Simulation summary

With r2SCAN, we obtain for O on N's site with added H near the interface of Si3N4 on the polar faces of GaN (1.4 Å into the GaN from interface 1, the Ga face, (0001), of GaN against Si3N4) (remark: one site in one model; its depth differs with its charge; the same calculation in HSE06 missed its lab check) a transition level above valence band of GaN (+2/0) of 2.07 eV.